With r2SCAN meta-GGA, we obtain for monoclinic Bi4V2O11 [P2/c, #13] a main component Vzz of the EFG tensor at V of -4.13 ×10²¹ V/m², a (Vxx − Vyy)/Vzz at the V site of 0.31, a magnitude of the V quadrupole coupling constant of 5.19 MHz and a V NQR frequency ν_NQR (highest line) of 1.10 MHz.
Calculations on hexagonal ScPd3 [P6_3/mmc, #194] with r2SCAN meta-GGA yield a L* (CIELAB colour) of 80, a redness (a*) of -5, a b* of -1 and a CIELAB chroma C* of 5.
With r2SCAN+U, we obtain for monoclinic Ag2Mn3O8 [C2/m, #12] a stiffness coefficient c11 of 190 GPa, a stiffness coefficient c12 of 82.2 GPa, a stiffness coefficient c13 of 101 GPa, a stiffness coefficient c22 of 260 GPa, a stiffness coefficient c23 of 94.5 GPa and a stiffness coefficient c33 of 248 GPa.
Calculations on La2YIn [P4/mmm] with r2SCAN meta-GGA yield a G-modulus of 29.1 GPa, an E-modulus of 71.0 GPa, a negative ratio of transverse to axial strain of 0.22, a crystallographic density Dx of 6.39 g cm⁻³, a K of 42.0 GPa and an AU of 0.26.